{"formula": "Rh3Zr3Hf2(100) surface", "sg": "Immm", "case": "film 6.8 angstroms in thickness", "xc": "HSEsol", "remark": "doubtful: it includes the strain energy of another functional's geometry", "surface energy [J/m2]": 2.3}
{"formula": "InCrS3", "case": "Sb substituting for S (next to 1 Cr and 2 In) in a sheet, 1 in 12", "xc": "MS0", "remark": "doubtful: the moment doesn't fit the electron count, so bands are partly filled on this k-mesh", "net spin moment of the cell [μB]": 12.33, "largest spin moment on one atom [μB]": 3.098}
{"formula": "Si5C3", "sg": "P3m1", "case": "(11-20) surface, 6.3 Å film", "xc": "MACE-MPA-0 (machine-learned potential)", "surface energy [J/m2]": 1.6}
{"formula": "Ag4Au5Pt(110) surface", "sg": "P4/mmm", "case": "film 8.1 angstroms in thickness", "xc": "HSE06", "calculated band gap [eV]": 0.0}
{"formula": "RaWF6", "sg": "R-3m", "case": "(11-20) surface, 7.6 Å film", "xc": "r²SCAN+SOC", "ionization energy [eV]": 3.6}
{"formula": "Sn2Zn2Sr(100) surface", "sg": "P21/m", "case": "film 4.7 angstroms in thickness", "xc": "rev-vdW-DF2", "remark": "doubtful: it includes the strain energy of another functional's geometry", "surface energy [J/m2]": 0.6}
{"formula": "Heusler SnNiRh2", "xc": "AM05", "density of states within about 0.4 eV of the Fermi level [states/eV per atom]": 1.288, "largest spin moment on one atom [μB]": 0.570}
{"formula": "CuCaO2", "sg": "P4/mmm", "case": "Sc_Ca, 1 of 8 replaced", "xc": "r²SCAN", "lattice constant a [Å]": 3.838, "lattice constant c [Å]": 3.120, "mean distance from the doped site to its 8 nearest neighbours [Å]": 2.319, "change in volume per atom [%]": -1.186}